Simulation summary

When Ga4AlN2P3 [R3m] is calculated with HSE06, the computed band gap E_g is 0.00 eV. When a (11-20) slab of La2Al2Se [R-3m] (film 8.7 angstroms in thickness) is calculated with r2SCAN, the computed band gap E_g is 0.00 eV. We ran HSE06 on a (11-20) slab of Hg2Zn2S3Te [P3m1] (film 4.0 angstroms in thickness) and found that its computed band gap E_g is 2.92 eV. We ran HSE06 on a (100) slab of LaIrAuGa2 [P4/nmm] (film 8.6 angstroms in thickness) and found that its computed band gap E_g is 0.00 eV. When a (11-20) slab of MgCdSeTe [R3m] (film 8.8 angstroms in thickness) is calculated with HSE06, the computed band gap E_g is 2.72 eV. We ran HSE06+D3 on Te2As2S [R-3m] and found that its computed band gap E_g is 1.01 eV. When the (010) surface of Cs2PbSbH [P21/m] (13.9 Å film) is calculated with HSE06 (remark: doubtful: the run may have ended in a false, metastable or unconverged electronic or spin state), the computed band gap E_g is 1.04 eV. We ran HSE06 on a (100) slab of Cu2SnTe3 [Imm2] (film 4.3 angstroms in thickness) and found that its computed band gap E_g is 1.02 eV.